- Au2Sn3 (R-3c), (10-11) surface, 8.8 Å film: HSEsol+SOC (remark: doubtful: it includes the strain energy of another functional's geometry) surface energy 0.57 J/m2
- Pb4Se3Te (100) surface (P21/m, no. 11), d_slab = 10.1 Å: PET-OMat-S (machine-learned potential) (remark: doubtful: the cells may differ in a second way, such as a distortion that only some of them made, so their differences needn't come from the stated change) surface energy 0.25 J/m2
- thorium monoselenide (110) surface (Pm-3m, no. 221), d_slab = 20.4 Å: DFT-r2SCAN surface energy 1.10 J/m2
- Ga2AlAsTe3 (010) surface (Cm, no. 8), d_slab = 10.2 Å: PET-OMat-S (machine-learned potential) surface energy 0.31 J/m2
- MgSc2Pd4Sn (11-20) surface (R-3m, no. 166), d_slab = 4.6 Å: DFT-r2SCAN surface energy 1.21 J/m2
- BaMgAg2In (100) surface (I-4m2, no. 119), d_slab = 4.5 Å: DFT-r2SCAN surface energy 0.70 J/m2
- Tl2GeF6 (P-3m1), (11-20) surface, 11.6 Å film: PET-OMat-S (machine-learned potential) surface energy 0.18 J/m2
- TlInTiF6 (010) surface (Cm, no. 8), d_slab = 12.1 Å: DFT-r2SCAN surface energy 0.14 J/m2
- V4InGaC2 (11-20) surface (P-6m2, no. 187), d_slab = 7.4 Å: PET-OMat-S (machine-learned potential) surface energy 2.37 J/m2
- CdZn4S5 (100) surface (Imm2, no. 44), d_slab = 7.7 Å: DFT-r2SCAN surface energy 0.50 J/m2
- BaAu2InSn (100) surface (I-4m2, no. 119), d_slab = 6.9 Å: DFT-PBEsol surface energy 0.77 J/m2
- Sc3Se2S (100) surface (Immm, no. 71), d_slab = 7.5 Å: DFT-r2SCAN surface energy 0.98 J/m2
- Zr6N2O (Pnnm), (001) surface, 9.7 Å film: DFT-HSE06 (remark: doubtful: it includes the strain energy of another functional's geometry) surface energy 2.27 J/m2
- L12 VPd3 (111) surface, d_slab = 4.4 Å: r2SCAN+SOC surface energy 1.57 J/m2
- In8Al (100) surface (I4/mmm, no. 139), d_slab = 10.1 Å: DFT-r2SCAN surface energy 0.37 J/m2
- V2Pt (I4/mmm), (001) surface, 11.8 Å film: MEAM (force field) surface energy 2.41 J/m2
- IrRhGe4 (010) surface (I41/amd, no. 141), d_slab = 8.3 Å: DFT-r2SCAN surface energy 1.10 J/m2
- rubidium hexafluorobromate (11-20) surface (R-3m, no. 166), d_slab = 3.9 Å: SevenNet-l3i5 (machine-learned potential) surface energy 0.08 J/m2
- W4C3 (11-20) surface (R-3m, no. 166), d_slab = 6.0 Å: DFT-HSE06 (remark: doubtful: it includes the strain energy of another functional's geometry) surface energy 2.57 J/m2
- In5P2As2Sb (010) surface (Cm, no. 8), d_slab = 8.6 Å: DFT-HSE06 surface energy 0.52 J/m2
- MgZn4S4Te (11-20) surface (R3m, no. 160), d_slab = 5.9 Å: r2SCAN+rVV10+SOC (remark: doubtful: it includes the strain energy of another functional's geometry) surface energy 0.56 J/m2
- B2 LaTl (110) surface, d_slab = 13.9 Å: mBEEF (remark: doubtful: it includes the strain energy of another functional's geometry) surface energy 0.72 J/m2
- Ca2BiF (100) surface (P4/nmm, no. 129), d_slab = 11.6 Å: optB88-vdW surface energy 0.80 J/m2
- Ag2Cu7 (R-3), (11-20) surface, 6.8 Å film: DFT-HSE06 (remark: doubtful: it includes the strain energy of another functional's geometry) surface energy 1.21 J/m2
- TiWO3 (100) surface (C2/m, no. 12), d_slab = 10.4 Å: DFT-PBEsol surface energy 1.35 J/m2
- TiRhCu2 (100) surface (I4/mmm, no. 139), d_slab = 5.3 Å: rVV10 (remark: doubtful: it includes the strain energy of another functional's geometry) surface energy 2.31 J/m2
- NaCl-type yttrium monoselenide (001) surface, d_slab = 8.5 Å: DFT-PBEsol surface energy 0.52 J/m2
- BaIn (Cmcm), (010) surface, 12.4 Å film: DFT-PBEsol surface energy 0.40 J/m2
- BaMgBiF (100) surface (P4/nmm, no. 129), d_slab = 7.0 Å: DFT-r2SCAN surface energy 0.65 J/m2
- Mg2Y3Au3In (010) surface (Amm2, no. 38), d_slab = 13.0 Å: DFT-HSE06 (remark: doubtful: it includes the strain energy of another functional's geometry) surface energy 1.41 J/m2
- Ti4Nb2Mo (001) surface (P-1, no. 2), d_slab = 18.1 Å: DFT-PBEsol surface energy 2.34 J/m2
- Nb2Ni (100) surface (I4/mcm, no. 140), d_slab = 6.2 Å: DFT-PBEsol surface energy 2.83 J/m2